Within G0W0+BSE, cubic double perovskite Ba2O6ScTa is found to have a lowest direct exciton binding energy of 0.479 eV and a n at 589 nm including e–h interaction of 2.255. Within HSE06+BSE, KNbO3 (#221) is found to have a lowest direct exciton binding energy of 0.359 eV. Within HSE06+BSE, a H4PtSr(001) slab (#71) (7.0 Å slab) is found to have a lowest direct exciton binding energy of 0.982 eV and an energy of the first bright exciton of 2.080 eV. RbLiSnCl6 (P312) was studied in HSE06+BSE, where its lowest direct exciton binding energy equals 2.212 eV and its energy of the first bright exciton equals 2.921 eV. A sheet of ZnPS3 (R-3) (1 layer) was studied in HSE06+BSE, where its lowest direct exciton binding energy equals 0.879 eV. Within HSE06+BSE, a freestanding sheet of S2Zr (#166) (1-layer slab) is found to have a lowest direct exciton binding energy of 0.630 eV and an energy of the first bright exciton of 1.915 eV. A freestanding sheet of CaPS3 (#148) (1-layer slab) was studied in HSE06+BSE, where its lowest direct exciton binding energy equals 1.274 eV and its energy of the first bright exciton equals 3.079 eV. In experiments on H4NBr (cubic, Pm-3m), the refractive index is 1.712 (at 589 nm, 298 K). gamma-H4NBr (P4/nmm) was studied in HSE06+BSE, where its lowest direct exciton binding energy equals 0.573 eV, its energy of the first bright exciton equals 5.103 eV and its n at 589 nm including e–h interaction equals 1.863. AgAuB2O4 (#5) was studied in HSE06+BSE, where its lowest direct exciton binding energy equals 0.584 eV and its n at 589 nm including e–h interaction equals 2.035. A freestanding sheet of SSb2Se2 (#160) (1-layer slab) was studied in HSE06+BSE, where its lowest direct exciton binding energy equals 0.280 eV and its energy of the first bright exciton equals 1.380 eV. ClF7Ge2Sn (#8) was studied in HSE06+BSE, where its lowest direct exciton binding energy equals 1.181 eV, its energy of the first bright exciton equals 3.379 eV and its n at 589 nm including e–h interaction equals 1.903. A sheet of SnSSe (C2/m) (1 layer) was studied in HSE06+BSE, where its lowest direct exciton binding energy equals 0.705 eV.